- W(110) bearing 3.5 terrace Br per nm², etch step *WBr2 + *Br → WBr3(g) (the W is an adatom, and takes Br from the terrace), periodic surface cell, 1.13 nm² in area: r²SCAN+rVV10 r(W-Br) at the TS, bond formed 2.67 angstrom, r‡(W-Br), shorter of two cleaved bonds 3.97 angstrom, r‡(W-Br), longer of two cleaved bonds 5.22 angstrom, lower bound on the imaginary frequency of the first-order saddle point 65 cm⁻¹
- an O vacancy near the interface of amorphous HfO2 on amorphous SiO2, 0.3 Å into the amorphous HfO2 from interface 1, at a site bonded to 1 Hf + 1 Si, Fermi level at the VBM of amorphous HfO2, against O2 molecules: DFT-r2SCAN (remark: one site in one model; not checked against measurements) ΔHf (q = +1) 4.01 eV, ΔHf (q = 0) 5.67 eV
- amorphous SiO2 bearing 4.1 Si-CH3 per nm², with adsorbed NO, coverage 0.69 per nm², reacted: CH3NO (with CH3 from the surface, on Si): rev-vdW-DF2//r²SCAN+rVV10 (remark: not checked against measurements; one small patch, and a learned potential made the glass; other products may be lower) reactive chemisorption energy, gas-phase reference (negative = exothermic) -0.81 eV
- polar orthorhombic (Pca21) Hf0.5Zr0.5O2 with Gd on 6.25% of the cation sites and compensating vacancies on 1.56% of the O sites, (001) film at -1% biaxial strain, one quasi-random Hf15Zr15Gd2O63 cell, single domain, axis 1 the long one and 3 along the polarization as counted from fluorite: DFT-PBEsol (remark: not checked against measurements) effective piezoelectric coefficient d33,f of a clamped film along the film normal -3.11 pm/V
- ligand-exchange intermediate for WO2Cl2(g) + AlI3(g) → WO2ClI(g) + AlClI2(g), singlet state, old and new bonds both present: ωB97X-D3(BJ) entropy relative to the separated reactants at 298 K and 1 bar -168.6 J/(mol K), net charge of the first reactant fragment from Hirshfeld population analysis -0.08 e
- Si(CH3)3(OCH3) + cyclo-(OSiH2OSiH2) → Si(CH3)3(OSiH2OSiH2OCH3) transition state (gas phase), singlet path; second reactant: a molecular model of a siloxane ring of two Si; surface modeled: silica: ωB97X-D3(BJ) Si-O distance (shorter breaking bond) 1.93 Å, Si-O Mayer bond order (shorter breaking bond) 0.52, Si-O distance (longer breaking bond) 1.97 Å, Si-O Mayer bond order (longer breaking bond) 0.54, Si-O distance (shorter forming bond) 1.77 Å, Si-O Mayer bond order (shorter forming bond) 0.75
- lanthanum-doped ZrO2 in the polar Pca2_1 phase, La on 6.25% of cation sites with compensating V_O on 1.56% of O sites, Zr30La2O63 SQS (one configuration), (001) film, in-plane strain +3% biaxial, single domain, long axis labelled 1, polarization axis labelled 3 with its sense taken from the fluorite parent: DFT (LDA) (remark: not checked against measurements) effective piezoelectric coefficient d33,f of a clamped film along the film normal -8.49 pm/V
- NO adlayer on the Al-terminated γ-TiAl(110) surface, slab area 1.37 × 10⁻¹⁴ cm² per cell: r²SCAN+rVV10//rev-vdW-DF2 (remark: not checked against measurements; at best metastable in rev-vdW-DF2; a structure isn't fully relaxed; the energy of spin polarization is rev-vdW-DF2's; the slab's lower magnetic state isn't used) average binding energy per adsorbate at 11.0 per nm², with negative meaning bound -2.78 eV
- monoclinic ZrO2, S-on-O substitution, oxygen site having 3 zirconium neighbours, mean distance 2.09 Å, excess of spin-up over spin-down worth 1 μB at charge +3 and 0 μB at charge +2, charge +2 relaxed to a metastable form: DFT-HSE06 (remark: it has rearranged away from the named sites; one charge is never the lowest (negative U)) total mass-weighted distortion ΔQ (+3/+2) 2.38 amu^½ Å, max. atomic displacement, +3/+2 0.23 angstrom
- gas-phase dissociation InBr3(thf) → InBr2(thf) + Br, thf: tetrahydrofuran: r²SCAN-D4//ωB97X-D3(BJ) (remark: not checked against measurements) BDE at 0 K 3.39 eV
- reaction between adsorbed Al(CH3CH(CH2)CH3)3Cl and adsorbed Rh(CO)2 that produces adsorbed Al(CH3CH(CH2)CH3)2Cl and adsorbed Rh(CH3CH(CH2)CH3)(CO)2 on RhAl(110) terminated by aluminum and rhodium: RPBE//rev-vdW-DF2 (remark: this method puts whole depositions too far uphill; an adsorbate has partly split) ΔE of reaction with adsorbates at infinite separation -0.34 eV
- a-HfO2 (6.7 OH/nm²), tetrakis(dimethylamido)hafnium adsorbed on a full inhibitor layer of hexamethyldisilazane (bound by SiMe3(NHSiMe3) + H* → SiC3H9* + SiC3H11N; 2.5 per nm²), 1.19 nm² of surface per supercell: optB88-vdW//r²SCAN+rVV10 (remark: not checked against measurements; one patch of a glass that a learned potential made) molecular adsorption energy (negative if bound) -1.07 eV